DFT results

tetragonal SnBeAg2Se4 (I-4, No. 82) by r2SCAN+rVV10 -> nearest neighbours (Be–Se) 2.23 Å, nearest neighbours (Sn–Se) 2.56 Å, nearest neighbours (Ag–Se) 2.63 Å
monoclinic MnBaB2O5 (P21/c, No. 14) by r2SCAN+U -> nearest neighbours (B–O) 1.34 Å, nearest neighbours (Mn–O) 2.08 Å, nearest neighbours (Ba–O) 2.72 Å
Ca(H2PO4)2·H2O (P-1) by r2SCAN+rVV10 -> nearest neighbours (H–O) 0.98 Å, nearest neighbours (P–O) 1.50 Å, nearest neighbours (Ca–O) 2.30 Å
cubic ordered ZnTe0.125Se0.875 (F-43m, No. 216) by r2SCAN -> nearest neighbours (Zn–Se) 2.45 Å, nearest neighbours (Zn–Te) 2.58 Å
Ba3SiO5 (I4/mcm) by r2SCAN -> nearest neighbours (Si–O) 1.64 Å, nearest neighbours (Ba–O) 2.67 Å
monoclinic AlAg3Ca3 (C2/m, No. 12) by r2SCAN -> nearest neighbours (Ag–Al) 2.59 Å, nearest neighbours (Ag–Ag) 2.78 Å, nearest neighbours (Ca–Ag) 3.13 Å
triclinic BiGd3O7 (P-1, No. 2) by r2SCAN -> nearest neighbours (Bi–O) 2.06 Å, nearest neighbours (Gd–O) 2.24 Å
C10H10O5Pb (P-1) by r2SCAN+rVV10 -> nearest neighbours (H–O) 0.98 Å, nearest neighbours (H–C) 1.08 Å, nearest neighbours (C–O) 1.26 Å, nearest neighbours (C–C) 1.39 Å, nearest neighbours (Pb–O) 2.53 Å
monoclinic NiZr2P (P21/m, No. 11) by r2SCAN -> nearest neighbours (Ni–P) 2.30 Å, nearest neighbours (Zr–Ni) 2.66 Å, nearest neighbours (Zr–P) 2.71 Å
rhombohedral CaMnC2O6 (R-3, No. 148) by r2SCAN+U -> nearest neighbours (C–O) 1.29 Å, nearest neighbours (Mn–O) 2.19 Å, nearest neighbours (Ca–O) 2.37 Å
Ti5TaC4 (C2/m) by r2SCAN -> nearest neighbours (Ti–C) 2.10 Å, nearest neighbours (Ta–C) 2.20 Å
rhombohedral LaCa2N2 (R-3m, No. 166) by r2SCAN+rVV10 -> nearest neighbours (Ca–N) 2.45 Å, nearest neighbours (La–N) 2.62 Å